First-principles data

cubic ordered GaAs0.25P0.75 (P-43m) / PBEsol+D3 / formation energy referenced to the F-43m phases of GaP and GaAs 5.125 meV per atom